Calculated properties

crystal	symmetry	method	remark	calculated electronic band gap [eV]	experiment
Mn2O3	R-3	HSE	-	2.33	Mn2O3 (ζ, perovskite, P-1): band gap = 0.45 eV (direct)
K2TlBr3	Immm, #71	HSE	-	4.44	-
BaPtAgSn2	P4/nmm, #129	r²SCAN	-	0.00	-
Bi5Sb3	Cm, #8	HSE	-	0.00	-
LiTl2GaI4	P2/m, #10	HSE	-	1.94	-
Na4InIr3S8	R-3m, #166	HSE	-	2.21	-
TiW2B2	P4/mbm	r²SCAN	-	0.00	-
K4NdAc3S8	R-3m	HSE	4f levels left out	3.53	-
Dy6TeO12	R-3, #148	HSE	4f levels left out	4.59	-
Zr6NbRh2	C2/m	r²SCAN	-	0.00	-
monoclinic CeTaO4	P21/c	HSE	-	2.73	-
ScMo2Al	F-43m, #216	r²SCAN	-	0.00	-
AgAl2O(BO3)2	C2	HSE	-	1.72	-
C11H15LaO10	P-1	HSE	-	4.02	-
ScNpMoO6	P4_2nm, #102	r2SCAN+U	-	1.02	-
Ce6C2NCl3	C2/m, #12	HSE	-	0.00	-
Sr4VMoO8	C2/m, #12	HSE	-	1.80	-
Y4MgSe5	I4/m, #87	HSE	-	0.00	-
Mg6RhPt2	P-3m1, #164	r²SCAN	-	0.00	-
Ga(NH3)F3	Aem2, #39	GW (G0W0@r2SCAN)	-	9.92	-
La3YSe4	Cmmm, #65	HSE	-	0.00	-
Ta2PtS7	C2/m, #12	HSE	-	0.17	-
C18H19BrO2	P2_1, #4	HSE	-	3.73	-
Cs5NaCl6	C2/m, #12	HSE	-	6.06	-
La2MoSiO8	P2_1/c, #14	HSE	-	4.15	-
LaSbS3	P2_1/c, #14	HSE	-	2.26	-
Rb3Tl3As2	Cmcm	r2SCAN+rVV10	-	0.00	-
Ce2AmO6	P-3m1	HSE	-	1.60	-
CrU2Se6	P2_1/c, #14	r²SCAN	-	0.00	-
In2USnSe4	P2/m, #10	HSE	-	0.64	-
KCd2IO6	R3, #146	HSE	-	2.94	-
Ta14NbAl	Cmmm, #65	r²SCAN	-	0.00	-